rev-vdW-DF2 predicts that YAlB2N4 (P-6m2) has a ρ of 3.442 g/cm³, a mean nearest-neighbour (NN) spacing of 1.836 Å, a lattice parameter a of 3.180 Å, a c of 10.66 Å and an average distance from the Y site to its 3 nearest neighbors of 1.836 Å.